Simulation summary

| Formula | Symmetry | Case | Theory | Remark | Result |
|---|---|---|---|---|---|
| Sc4HfN5 | Immm | - | r²SCAN+SOC | - | electronic density of states near the Fermi level (within about 0.4 eV) 0.139 states/eV per atom |
| Sc6Te5 | No. 12 | - | PBEsol | - | electronic density of states near the Fermi level (within about 0.4 eV) 0.905 states/eV per atom; highest Γ-point phonon frequency of the simulation cell 233.2 1/cm |
| Ir8Pt | No. 12 | - | r2SCAN | - | electronic density of states near the Fermi level (within about 0.4 eV) 0.957 states/eV per atom |
| In5N2As2Sb | Cm | - | HSE12s | - | electronic density of states near the Fermi level (within about 0.4 eV) 0.087 states/eV per atom |
| PdCu6Zn | P-6m2 | Mn substituting for Pd, 1 in 6 | r²SCAN+rVV10 | - | electronic density of states near the Fermi level (within about 0.4 eV) 0.315 states/eV per atom; spin polarisation of the electronic states near the Fermi level -1.02 %; total spin moment per cell 4.281 Bohr magnetons; largest local magnetic moment (spin contribution) 4.022 Bohr magnetons |
| Fe2Co3Ge | No. 164 | Ni dopant on a Fe site (site 2 of 3), 1 of 12 replaced | r2SCAN | - | electronic density of states near the Fermi level (within about 0.4 eV) 0.360 states/eV per atom; spin polarisation of the electronic states near the Fermi level -27.53 %; total spin moment per cell 63.54 Bohr magnetons; largest local magnetic moment (spin contribution) 3.177 Bohr magnetons |
| Au12Ge | No. 204 | Cu dopant on an Au site, with 4.17% copper | r2SCAN | doubtful | electronic density of states near the Fermi level (within about 0.4 eV) 0.343 states/eV per atom |
| V2Cr3 | I4/mmm | Sn substituting for V, 1 in 10 | PBEsol | - | electronic density of states near the Fermi level (within about 0.4 eV) 0.886 states/eV per atom |
| PtAu2Cu3 | No. 12 | neutral antisite Pt on the Au sublattice (site 2 of 3), cell size N_atoms = 36 | PBEsol | - | electronic density of states near the Fermi level (within about 0.4 eV) 0.326 states/eV per atom |
| Y3Pt2Ni | No. 123 | - | optPBE-vdW | - | electronic density of states near the Fermi level (within about 0.4 eV) 0.611 states/eV per atom; G_VRH 38.16 GPa; VRH Young's modulus 101.7 GPa; C11 156.2 GPa; C12 74.63 GPa; C13 72.13 GPa |
| Ca3Hf2TaN6 | No. 12 | Sn dopant on a Hf site, 1 of 6 replaced | HSE06 | - | electronic density of states near the Fermi level (within about 0.4 eV) 0.139 states/eV per atom |
| Ag2CuSnS4 | No. 82 | neutral Sn self-interstitial, cell size N_atoms = 32 | r2SCAN | - | electronic density of states near the Fermi level (within about 0.4 eV) 0.334 states/eV per atom |
| CrNi3 | No. 123 | - | r2SCAN | - | electronic density of states near the Fermi level (within about 0.4 eV) 1.369 states/eV per atom |
| ordered Y3In0.75Al0.25 | No. 123 | Zn dopant on an In site (site 2 of 2), 1 of 6 replaced | PBEsol | - | electronic density of states near the Fermi level (within about 0.4 eV) 1.165 states/eV per atom |
| ordered Hf0.75Zr0.25C | No. 123 | - | HSE06 | - | electronic density of states near the Fermi level (within about 0.4 eV) 0.100 states/eV per atom |
| LaIrZn | No. 62 | - | HISS | - | electronic density of states near the Fermi level (within about 0.4 eV) 0.393 states/eV per atom |